NiV2O6 (space group C2/c) by r²SCAN+rVV10 -> maximum local spin moment 1.682 μB
Ge2Si13C (space group Cm), Va_Si^0 defect (site 10 of 13), 32-atom host supercell by DFT-HSE06 (remark: doubtful: a label or description may not fit the structure that was computed) -> N(E) within ~0.4 eV of EF 0.137 states/eV per atom
Sc4Pd5Ag (space group P4/mmm) by DFT-HSE06 (remark: doubtful: it includes the strain energy of another functional's geometry) -> E_f -0.93 eV per atom
CrBO4 (space group I-4) by N12 -> maximum local spin moment 0.912 μB
Y2Rh3PdIn2 (space group P3m1), Pd_i^0 defect, relative to the pure elements, supercell of 32 atoms by r²SCAN+rVV10 -> energy of formation -0.82 eV
TiVMo2N4 (space group P-6m2), (11-20)-oriented surface, film thickness 7.0 Å by r²SCAN+SOC -> WF 3.88 eV
Sc6AsS5 (space group C2/m) by PET-MAD-S 1.6 (machine-learned potential) -> E_f -2.06 eV per atom
nine-layer rhombohedral BaRuO3, As_Ru defect (site 2 of 2), 1-in-6 replacement by optPBE-vdW (remark: doubtful: it includes the strain energy of another functional's geometry) -> ΔE_sub 0.43 eV